Computed values

Task: estimate the vdW-DF-C09 result for a neutral missing Cr atom (next to 8 Cr) in Cr5 V1 (space group Cmmm) (24-atom simulation cell, V-rich chemical potentials) (remark: doubtful: it includes the strain energy of another functional's geometry).
Answer: E_f 3.69 eV

Task: estimate the PBEsol result for In4Sn3O12 (space group P1).
Answer: median photon energy of the optical transitions 7.651 eV

Task: estimate the r2SCAN result for a neutral missing Ba atom in Ba4 Ge1 P1 (space group P4/mmm) (24-atom supercell, elemental reference states).
Answer: E_f 1.08 eV

Task: estimate the r2SCAN result for a P-on-Se substitution (site 2 of 2) in Sb1 Se4 Y5 (space group C2/m) (1-in-20 replacement).
Answer: cell parameter a 7.185 Å, lattice constant b 20.64 Å, unit cell dimension c 4.143 Å, mean distance between the dopant and its 6 nearest neighbours 2.745 Å and relative variation of the volume per atom -0.039 %

Task: estimate the vdW-DF-C09 result for an Al1 V1 W1(11-20) slab (space group P3m1) (film thickness 8.7 Å) (remark: doubtful: it includes the strain energy of another functional's geometry).
Answer: E_surf 2.97 J/m^2

Task: estimate the AM05 result for a neutral missing Hg atom (site 1 of 3) in Hg4 Se3 Te1 (space group Pmn2_1) (periodic cell with 32 atoms) (remark: doubtful: the moment doesn't fit the electron count, so bands are partly filled on this k-mesh).
Answer: calculated energy gap between occupied and unoccupied states 0.000 eV

Task: estimate the PBEsol result for Ge2 Nb1 Ta1 V1 (space group Pmc2_1).
Answer: formation energy -0.37 eV atom⁻¹

Q: What does PBEsol give for a Ge1 Sn1 Te2(100) slab (space group Fdd2) (film thickness 15.1 Å)?
A: The conduction band minimum below the vacuum level is 4.34 eV.